{"compound": "Co (0001), bare", "system": "reaction Ru(EtCp)2 → C14H17Ru* + H* (by C-H scission; Ru(EtCp)2 = bis(ethylcyclopentadienyl)ruthenium) at a full inhibitor layer of ethanol (bound by EtOH → C2H5O* + ½ H2; 5.4 per nm²), less one molecule per cell,, 1.47 nm² supercell", "method": "r2SCAN+rVV10", "remark": "an unconfirmed saddle; the reference layer relaxed to a lower form", "Bader partial charge on the reacting Co atom in the transition-state structure [e]": 0.10, "Bader partial charge on the reacting C atom in the transition-state structure [e]": -0.17, "Bader partial charge on the reacting H atom in the transition-state structure [e]": -0.13}